Simulation summary

[PBEsol] Na3GaI4 (I4/mmm, tetragonal), (100)-oriented surface, t_film = 16.0 Å: ionization energy = 4.72 eV
[PET-OMat-S (machine-learned potential)] Mn8N (Fm-3m, cubic), (111)-oriented surface, t_film = 4.1 Å: surface energy = 2.53 J/m²
[optB86b-vdW] Ti2Pd2GaBi (I-42d, tetragonal): electron effective mass = 0.84 electron masses
[HSE06] Mn3Ga, (10-10) film, about 9 Å thick, with Zn for the outermost Ga (remark: doubtful: the cells may be in different spin or electronic states, so their differences needn't come from the stated change): work function = 4.52 eV
[PBEsol] Pb3Sn2S3Se2 (I4mm, tetragonal): formation energy = -0.50 eV per atom
[LDA] Tl2O (thallous oxide) (R-3m, rhombohedral), freestanding sheet, 2-layer: cleavage energy = 0.34 J/m²
[r2SCAN] Sr2NiO3Cl (P4/nmm): magnetic moment = 0.14 μB per atom
[HSE06] FrYPo2 (P6_3/mmc, hexagonal), I_Po, I doping level: 6.25%: computed widest gap near the Fermi level = 1.572 eV, computed gap between filled and empty levels = 0.000 eV
[SOGGA] Ti2IrAl3 (P63/mmc): density of states within about 0.4 eV of the Fermi level = 0.920 states/eV per atom, spin polarisation near the Fermi level = 0.14 %, largest spin moment on one atom = 0.350 μB
[PBEsol] Y2Sc2AlN5 (C2/m), (110) surface, 12.1 Å film: ionization energy = 3.01 eV
[r2SCAN] elpasolite-type K2LiFeF6, Vac_K^{0}, 30-site supercell: net spin moment of the cell = 14 μB, largest spin moment on one atom = 4.112 μB
[HSE06] Sr2ZnAsBi (P21/m), neutral Zn-on-Sr antisite (3-fold site), 30-atom cell: computed widest gap near the Fermi level = 0.679 eV, computed gap between filled and empty levels = 0.679 eV